First-principles data

bare, unpassivated NiSi(010) (space group No. 62, Pnma setting, b shortest), surface Ni atom (bonded to 4 Si, and to Cl of the adsorbate; 0.2 Å above the adsorbate-free surface's top heavy atom) beside intact adsorbed SiMe3Cl, adsorbed at a surface density of 0.89 × 10¹⁴ per cm² / r2SCAN on r2SCAN+rVV10 geometries (remark: the thin slab distorts; the surface is metastable, as it has a lower form; at best metastable, as a reacted form is lower) / ground-state QTAIM charge of Ni -0.36 e / Bader atomic charge q(Ni) in the core-hole final state, hole charge counted 0.02 e